Relaxed structures from a DFT study of an SnS-type monolayer of PbSnTe2 (Sn and Te above, Pb and Te below)

They can include metastable forms, forms that only their symmetry keeps from distorting, and reference structures, such as a clean host or a free molecule. Many lattices were held, and may come from another functional.

A free-standing sheet (1 Pb, 1 Sn and 2 Te atoms), relaxed in r2SCAN+rVV10 with the lattice free:
4
Lattice="4.6128 0 0 0 4.5583 0 0 0 18" pbc="T T F"
Te 0.137 0 7.426
Pb 2.525 2.279 7.601
Sn 0.315 0 10.342
Te 2.405 2.279 10.574

A free-standing sheet (1 Pb, 1 Sn and 2 Te atoms), relaxed in r2SCAN+rVV10:
4
Lattice="4.6128 0 0 0 4.5583 0 0 0 18" pbc="T T F"
Te 0.192 0 7.423
Pb 2.499 2.279 7.606
Sn 0.192 0 10.337
Te 2.499 2.279 10.577

A free-standing sheet (1 Pb, 1 Sn and 2 Te atoms), relaxed in r2SCAN+rVV10:
4
Lattice="4.6128 0 0 0 4.5583 0 0 0 18" pbc="T T F"
Te 0.138 0 7.426
Pb 2.525 2.279 7.601
Sn 0.314 0 10.342
Te 2.406 2.279 10.574

A free-standing sheet (1 Pb, 1 Sn and 2 Te atoms), relaxed in r2SCAN+rVV10:
4
Lattice="4.6128 0 0 0 4.5583 0 0 0 18" pbc="T T F"
Te 1.007 0 7.108
Pb 2.805 2.279 8.046
Sn 4.588 0 9.937
Te 1.595 2.279 10.909

A free-standing sheet (1 Pb, 1 Sn and 2 Te atoms), relaxed in r2SCAN+rVV10 with the lattice free:
4
Lattice="4.5698 0 0 0 4.5698 0 0 0 18" pbc="T T F"
Te 0.19 0 7.418
Pb 2.475 2.285 7.609
Sn 0.19 0 10.335
Te 2.475 2.285 10.582

A free-standing sheet (1 Pb, 1 Sn and 2 Te atoms), relaxed in r2SCAN+rVV10 with the lattice free:
4
Lattice="4.5804 0.0084 0 0.0084 4.5804 0 0 0 18" pbc="T T F"
Te 0.167 4.549 7.423
Pb 2.5 2.309 7.603
Sn 0.265 0.074 10.34
Te 2.429 2.239 10.577

A free-standing sheet (1 Pb, 1 Sn and 2 Te atoms), relaxed in r2SCAN+rVV10:
4
Lattice="4.6128 0 0 0 4.5583 0 0 0 18" pbc="T T F"
Te 0.192 4.513 7.425
Pb 2.499 2.296 7.603
Sn 0.192 0.106 10.34
Te 2.499 2.202 10.575

A free-standing sheet (1 Pb, 1 Sn and 2 Te atoms), relaxed in r2SCAN+rVV10 while held at one point of the path of reversal:
4
Lattice="4.6128 0 0 0 4.5583 0 0 0 18" pbc="T T F"
Te 0.138 0 7.447
Pb 2.524 2.278 7.621
Sn 0.312 0.001 10.363
Te 2.407 2.279 10.594

A free-standing sheet (1 Pb, 1 Sn and 2 Te atoms), relaxed in r2SCAN+rVV10:
4
Lattice="4.6128 0 0 0 4.5583 0 0 0 18" pbc="T T F"
Te 0.247 0 7.426
Pb 2.472 2.279 7.601
Sn 0.07 0 10.342
Te 2.593 2.279 10.574

A free-standing sheet (1 Pb, 1 Sn and 2 Te atoms), relaxed in r2SCAN with the lattice free:
4
Lattice="4.6644 0 0 0 4.5736 0 0 0 18" pbc="T T F"
Te 0.122 0 7.452
Pb 2.576 2.287 7.604
Sn 0.342 0 10.367
Te 2.402 2.287 10.577

A free-standing sheet (1 Pb, 1 Sn and 2 Te atoms), relaxed in r2SCAN:
4
Lattice="4.6644 0 0 0 4.5736 0 0 0 18" pbc="T T F"
Te 0.194 0 7.431
Pb 2.527 2.287 7.6
Sn 0.194 0 10.342
Te 2.527 2.287 10.569

A free-standing sheet (1 Pb, 1 Sn and 2 Te atoms), relaxed in r2SCAN:
4
Lattice="4.6644 0 0 0 4.5736 0 0 0 18" pbc="T T F"
Te 0.122 0 7.435
Pb 2.575 2.287 7.591
Sn 0.342 0 10.351
Te 2.403 2.287 10.564

A free-standing sheet (1 Pb, 1 Sn and 2 Te atoms), relaxed in r2SCAN:
4
Lattice="4.6644 0 0 0 4.5736 0 0 0 18" pbc="T T F"
Te 1.03 0 7.109
Pb 2.819 2.287 8.053
Sn 4.654 0 9.929
Te 1.602 2.287 10.909

A free-standing sheet (1 Pb, 1 Sn and 2 Te atoms), relaxed in r2SCAN with the lattice free:
4
Lattice="4.5928 0 0 0 4.5928 0 0 0 18" pbc="T T F"
Te 0.191 0 7.42
Pb 2.488 2.296 7.605
Sn 0.191 0 10.338
Te 2.488 2.296 10.579

A free-standing sheet (1 Pb, 1 Sn and 2 Te atoms), relaxed in r2SCAN with the lattice free:
4
Lattice="4.6106 0.0145 0 0.0145 4.6106 0 0 0 18" pbc="T T F"
Te 0.165 4.569 7.431
Pb 2.53 2.338 7.595
Sn 0.282 0.091 10.347
Te 2.431 2.24 10.569

A free-standing sheet (1 Pb, 1 Sn and 2 Te atoms), relaxed in r2SCAN:
4
Lattice="4.6644 0 0 0 4.5736 0 0 0 18" pbc="T T F"
Te 0.194 4.519 7.433
Pb 2.527 2.315 7.595
Sn 0.194 0.126 10.347
Te 2.527 2.187 10.567

A free-standing sheet (1 Pb, 1 Sn and 2 Te atoms), relaxed in r2SCAN while held at one point of the path of reversal:
4
Lattice="4.6644 0 0 0 4.5736 0 0 0 18" pbc="T T F"
Te 0.154 0.011 7.454
Pb 2.553 2.283 7.615
Sn 0.295 4.547 10.368
Te 2.44 2.307 10.588

A free-standing sheet (1 Pb, 1 Sn and 2 Te atoms), relaxed in r2SCAN:
4
Lattice="4.6644 0 0 0 4.5736 0 0 0 18" pbc="T T F"
Te 0.267 0 7.437
Pb 2.477 2.287 7.59
Sn 0.047 0 10.352
Te 2.651 2.287 10.563

A free-standing sheet (1 Pb, 1 Sn and 2 Te atoms), relaxed in PBEsol:
4
Lattice="4.5171 0 0 0 4.5174 0 0 0 18" pbc="T T F"
Te 0.188 0 7.401
Pb 2.446 2.259 7.659
Sn 0.189 0 10.316
Te 2.447 2.259 10.624

A free-standing sheet (1 Pb, 1 Sn and 2 Te atoms), relaxed in PBEsol with the lattice free:
4
Lattice="4.5167 -0.0004 0 -0.0004 4.5167 0 0 0 18" pbc="T T F"
Te 0.187 4.516 7.389
Pb 2.447 2.259 7.646
Sn 0.189 0.001 10.304
Te 2.446 2.257 10.611

A free-standing sheet (1 Pb, 1 Sn and 2 Te atoms), relaxed in LDA:
4
Lattice="4.4783 0 0 0 4.4785 0 0 0 18" pbc="T T F"
Te 0.187 0 7.417
Pb 2.425 2.239 7.66
Sn 0.187 0 10.314
Te 2.426 2.239 10.608

A free-standing sheet (1 Pb, 1 Sn and 2 Te atoms), relaxed in LDA with the lattice free:
4
Lattice="4.4779 -0.0003 0 -0.0003 4.4779 0 0 0 18" pbc="T T F"
Te 0.186 0 7.404
Pb 2.426 2.239 7.648
Sn 0.187 0 10.302
Te 2.425 2.238 10.596

A free-standing sheet (4 Pb, 4 Sn and 8 Te atoms), loosely relaxed in r2SCAN+rVV10:
16
Lattice="9.2257 0 0 0 9.1166 0 0 0 18" pbc="T T F"
Te 0.119 4.522 7.427
Te 4.736 4.519 7.424
Te 0.123 9.077 7.424
Te 4.731 9.08 7.427
Pb 2.509 2.238 7.594
Pb 7.114 2.238 7.597
Pb 2.501 6.796 7.597
Pb 7.121 6.796 7.594
Sn 0.298 4.516 10.344
Sn 4.91 4.524 10.342
Sn 0.298 9.083 10.342
Sn 4.911 9.075 10.345
Te 2.388 2.239 10.569
Te 7.001 2.241 10.572
Te 2.389 6.799 10.571
Te 7.001 6.797 10.569

A free-standing sheet (4 Pb, 4 Sn and 8 Te atoms), loosely relaxed in r2SCAN+rVV10:
16
Lattice="9.2257 0 0 0 9.1166 0 0 0 18" pbc="T T F"
Te 4.925 0.037 7.418
Te 0.311 0.055 7.419
Te 0.312 4.596 7.419
Te 4.924 4.614 7.419
Pb 2.655 2.324 7.598
Pb 7.193 2.326 7.598
Pb 2.58 6.885 7.597
Pb 7.267 6.883 7.598
Sn 0.308 0.152 10.336
Sn 0.312 4.498 10.335
Sn 4.921 4.71 10.335
Sn 4.925 9.056 10.335
Te 2.575 2.326 10.571
Te 7.274 2.325 10.571
Te 2.661 6.884 10.571
Te 7.188 6.884 10.571
